Simulation summary

[r2SCAN+rVV10] RuBaSi in Cmcm, no. 63: Im ε_inter at ħω = 3 eV = 6.3, Im ε_inter at ħω = 5 eV = 4.7
[r2SCAN] Ga8Rh3La3 in Immm, no. 71: Im ε_inter at ħω = 3 eV = 16, Im ε_inter at ħω = 5 eV = 9.6
[r2SCAN] Sr2Pd4CuAs3 in P-4m2: Im ε_inter at ħω = 3 eV = 8.4, Im ε_inter at ħω = 5 eV = 5.5
[r2SCAN] Hf3Pd2N in Cmmm: Im ε_inter at ħω = 3 eV = 12, Im ε_inter at ħω = 5 eV = 8.6
[r2SCAN+rVV10] Zn2CuRhSr4 in P-6m2, no. 187: Im ε_inter at ħω = 3 eV = 4.4, Im ε_inter at ħω = 5 eV = 1.5
[r2SCAN] Ti3N2 in R-3c: Im ε_inter at ħω = 0.5 eV = 69, Im ε_inter at ħω = 0.75 eV = 42, Im ε_inter at ħω = 1 eV = 32, Im ε_inter at ħω = 1.25 eV = 23, Im ε_inter at ħω = 1.5 eV = 19, Im ε_inter at ħω = 2 eV = 20
[r2SCAN] Zn3La2 in Fdd2, no. 43: Im ε_inter at ħω = 3 eV = 7.9, Im ε_inter at ħω = 5 eV = 7.2
[r2SCAN] MoIn2TeO8 in Cmmm, no. 65: Im ε_inter at ħω = 3 eV = 0.32, Im ε_inter at ħω = 5 eV = 2.8
[r2SCAN] BiZr5P2 in I4/mcm, no. 140: Im ε_inter at ħω = 3 eV = 11, Im ε_inter at ħω = 5 eV = 11
[r2SCAN] ZnSrGe2 in Cmcm, no. 63: Im ε_inter at ħω = 0.5 eV = 39, Im ε_inter at ħω = 0.75 eV = 39, Im ε_inter at ħω = 1 eV = 26, Im ε_inter at ħω = 1.25 eV = 17, Im ε_inter at ħω = 1.5 eV = 12, Im ε_inter at ħω = 2 eV = 11
[r2SCAN] AuRhSc2 in P4/mmm, no. 123: Im ε_inter at ħω = 3 eV = 6.3, Im ε_inter at ħω = 5 eV = 10
[r2SCAN] Nb7SrO9 in P4/mmm, no. 123: Im ε_inter at ħω = 0.5 eV = 9.5, Im ε_inter at ħω = 0.75 eV = 20, Im ε_inter at ħω = 1 eV = 21, Im ε_inter at ħω = 1.25 eV = 21, Im ε_inter at ħω = 1.5 eV = 17, Im ε_inter at ħω = 2 eV = 15
[r2SCAN] HfCu6Si2 in P4/mmm: Im ε_inter at ħω = 0.5 eV = 87, Im ε_inter at ħω = 0.75 eV = 58, Im ε_inter at ħω = 1 eV = 36, Im ε_inter at ħω = 1.25 eV = 26, Im ε_inter at ħω = 1.5 eV = 20, Im ε_inter at ħω = 2 eV = 11
[r2SCAN] Pd4AuZn3 in P4/mmm: Im ε_inter at ħω = 3 eV = 9.7, Im ε_inter at ħω = 5 eV = 5.3
[r2SCAN] Co4TaSc3 in Pmmm, no. 47: Im ε_inter at ħω = 3 eV = 18, Im ε_inter at ħω = 5 eV = 11
[r2SCAN] Pd2SrGe in Pmmn, no. 59: Im ε_inter at ħω = 0.5 eV = 18, Im ε_inter at ħω = 0.75 eV = 22, Im ε_inter at ħω = 1 eV = 25, Im ε_inter at ħω = 1.25 eV = 20, Im ε_inter at ħω = 1.5 eV = 16, Im ε_inter at ħω = 2 eV = 11
[r2SCAN] Ag4ZrSc5 in P4/mmm, no. 123: Im ε_inter at ħω = 0.5 eV = 67, Im ε_inter at ħω = 0.75 eV = 47, Im ε_inter at ħω = 1 eV = 25, Im ε_inter at ħω = 1.25 eV = 16, Im ε_inter at ħω = 1.5 eV = 12, Im ε_inter at ħω = 2 eV = 9.5
[r2SCAN] ScCo2B2 in I4/mmm: Im ε_inter at ħω = 3 eV = 9.4, Im ε_inter at ħω = 5 eV = 7.4
[r2SCAN] GaNb4Si in P4/mcc, no. 124: Im ε_inter at ħω = 3 eV = 17, Im ε_inter at ħω = 5 eV = 11
[r2SCAN] TiRuSb in Pnma: Im ε_inter at ħω = 0.5 eV = 20, Im ε_inter at ħω = 0.75 eV = 21, Im ε_inter at ħω = 1 eV = 28, Im ε_inter at ħω = 1.25 eV = 28, Im ε_inter at ħω = 1.5 eV = 25, Im ε_inter at ħω = 2 eV = 25
[r2SCAN] SnAuPr in P6_3mc, no. 186: Im ε_inter at ħω = 3 eV = 13, Im ε_inter at ħω = 5 eV = 7.9
[r2SCAN] ScMg2Sn3 in Cmmm: Im ε_inter at ħω = 0.5 eV = 100, Im ε_inter at ħω = 0.75 eV = 51, Im ε_inter at ħω = 1 eV = 40, Im ε_inter at ħω = 1.25 eV = 36, Im ε_inter at ħω = 1.5 eV = 29, Im ε_inter at ħω = 2 eV = 19
[r2SCAN] Mo2Nb in Fmmm, no. 69: Im ε_inter at ħω = 0.5 eV = 44, Im ε_inter at ħω = 0.75 eV = 38, Im ε_inter at ħω = 1 eV = 35, Im ε_inter at ħω = 1.25 eV = 37, Im ε_inter at ħω = 1.5 eV = 32, Im ε_inter at ħω = 2 eV = 27
[r2SCAN] Pd2BaSi in Pnma, no. 62: Im ε_inter at ħω = 3 eV = 10, Im ε_inter at ħω = 5 eV = 4.9